[SevenNet-l3i5 (machine-learned potential)] HgTa₂O₆ (P4₂/mnm), (001) biaxial strain, ε∥ = +3%, ε⊥ = 0: E(ε) − E(0) = 26.48 meV/atom, average in-plane normal stress (+ tensile, − compressive) = 9.923 GPa
[MACE-MPA-0 (machine-learned potential)] MoNi₃ (Pmmn), +0.8% (001) biaxial strain: E(ε) − E(0) = 1.883 meV/atom, average in-plane normal stress (+ tensile, − compressive) = 3.118 GPa
[SevenNet-l3i5 (machine-learned potential)] Sr₂Ta₂O₇ (Cmc2₁), +1% (001) biaxial strain (remark: doubtful): E(ε) − E(0) = 2.403 meV/atom, average in-plane normal stress (+ tensile, − compressive) = 2.650 GPa
[SevenNet-l3i5 (machine-learned potential)] alpha-PbO2-type SnO₂ (Pbcn), +2.4% strain along [001], no Poisson relaxation: E(ε) − E(0) = 6.172 meV/atom, uniaxial stress σ (positive in tension) = 6.547 GPa
[CHGNet 0.3.0 (machine-learned potential)] ordered Mg₀.₅Zn₀.₅Co₂S₄ (F4̄3m), -2% (111) biaxial strain: E(ε) − E(0) = 4.597 meV/atom, average in-plane normal stress (+ tensile, − compressive) = -2.152 GPa
[DFT-r2SCAN] Co5Ga4Al (P4/mmm), +0.75% uniaxial strain along [110]: E(ε) − E(0) = 0.582 meV/atom, uniaxial stress σ (positive in tension) = 2.033 GPa
[PET-OMAD-S (machine-learned potential)] SnSi₄C (Imm2), -1.2% (001) biaxial strain: E(ε) − E(0) = 2.296 meV/atom, average in-plane normal stress (+ tensile, − compressive) = -1.757 GPa
[EAM (force field)] Ni₂AgCu₂Al₅ (C2/m), -1.2% (010) biaxial strain (remark: doubtful: it relaxed to a cell whose proportions differ from the given one's by over 8%): E(ε) − E(0) = 1.457 meV/atom, average in-plane normal stress (+ tensile, − compressive) = -1.248 GPa
[PET-OMat-S (machine-learned potential)] CoAg₂Cu₂ (I4/mmm), +2% (001) biaxial strain: E(ε) − E(0) = 2.176 meV/atom, average in-plane normal stress (+ tensile, − compressive) = 1.170 GPa
[DFT-PBEsol] ordered HgS₀.₄Te₀.₆ (I4̄m2), +3.38% [001]/[110] shear strain: E(ε) − E(0) = 1.760 meV/atom, shear stress τ = 0.550 GPa
[DFT-r2SCAN] ordered NbCoSi₀.₅Ge₀.₅ (P4̄m2), +2.4% strain along [001], no Poisson relaxation: E(ε) − E(0) = 8.735 meV/atom, uniaxial stress σ (positive in tension) = 7.802 GPa
[MACE-MPA-0 (machine-learned potential)] Cu₂CoSnS₄ (Fmm2), uniaxial [010] strain of -1%: E(ε) − E(0) = 0.416 meV/atom, uniaxial stress σ (positive in tension) = -0.672 GPa
[PET-OMat-S (machine-learned potential)] beta-NbPt₃, (010) biaxial strain, ε∥ = -3.6%, ε⊥ = 0: E(ε) − E(0) = 82.59 meV/atom, average in-plane normal stress (+ tensile, − compressive) = -25.44 GPa
[rev-vdW-DF2] Sb2Te3 (P-3m1), +2% uniaxial strain along [1-100]: E(ε) − E(0) = 2.022 meV/atom, uniaxial stress σ (positive in tension) = 0.985 GPa
[r²SCAN+D3(BJ)] MoS2 (P-6m2), +3% biaxial strain in the (0001) plane, other dimensions held: E(ε) − E(0) = 27.07 meV/atom, average in-plane normal stress (+ tensile, − compressive) = 7.642 GPa
[PET-MAD-S 1.6 (machine-learned potential)] monoclinic ZrO₂ (P2₁/c), +4.5% [010]/[100] shear strain: E(ε) − E(0) = 9.127 meV/atom, shear stress τ = 5.505 GPa